DFT results

According to r2SCAN meta-GGA, a small electron polaron in stannite-type AZTS (remark: no self-trapped carrier was found) has a polaron binding energy of 0.00 eV. At the HSE06 hybrid DFT level, a (010)-oriented surface of orthorhombic In$_{2}$SiF$_{6}$ in No. 69 (terminated by 2 F over In$_{2}$SiF$_{2}$, from the bulk band edges) shows an electron affinity of 3.49 eV.